Simulation summary

[r2SCAN+rVV10] ordered Hg0.5Cd0.5Te (space group No. 160): shear modulus = 13 GPa, Young's modulus = 36 GPa
[DD-r2SCANH with spin-orbit coupling] Ge(TeO3)2 (space group No. 14): computed band gap = 6.7 eV
[DFT-HSE06] Dy2GeCl2 (space group No. 166): mobility of electrons along the channel = 174 cm²/(V s), rate at which polar phonons scatter the channel's electrons = 47.7 per ps
[DFT-HSE06] AlSbO3 (space group No. 14): formation energy = -2.1 eV/atom